## Ti4SnO10 in P42/mnm
G0W0 with the Bethe-Salpeter equation (from r2SCAN) results
calculated optical energy gap from BSE on top of G0W0: 3.23 eV
lowest G₀W₀-BSE excitation energy at Q = 0: 3.23 eV
calculated excitonic binding energy entering the optical bandgap: 0.29 eV

## Bi₂SiO₅ in No. 36
r2SCAN+rVV10 results
magnetic moment: 0.00 μB per atom